When interstitial Fe at the coherent twin boundary on (111) in Ge in Fd-3m (charge 0, relative to its lowest site in the bulk) is calculated with HSE06 on r2SCAN geometries (VASP) (remark: not checked against measurements), the E_site at d = 0.0 Å from the fault center (next to 6 Ge) is -0.048 eV.
We ran HSE06 on r2SCAN geometries (VASP) on Sb on Si's site at the intrinsic stacking fault on (111) in elemental silicon in Fd3̄m (charge +1, relative to its site in the bulk) (remark: not checked against measurements; may be wrong, to judge by measurements) and found that its relative energy of the site with local hexagonal stacking at a distance of 0.4 Å from the middle of the fault is -0.039 eV and its relative energy of the site with local hexagonal stacking at a distance of 2.8 Å from the middle of the fault is -0.036 eV.